dangling bond on an In atom bonded to two P and one O, close to the interface of In-terminated InP(001) with Al2O3, 0.5 Å into the InP from interface 1, the upper cation-terminated (001) face of InP against Al2O3, total charge +1, reaction: In-H → bare In + H in a nearby bond; r²SCAN (remark: one path at one site in one model; the bonds that change differ from those named; not checked against measurements); E_TS relative to neutral passivated site + hole at InP VBM 0.74 eV; final-state energy relative to the neutral passivated site and a hole at the InP valence-band maximum 0.04 eV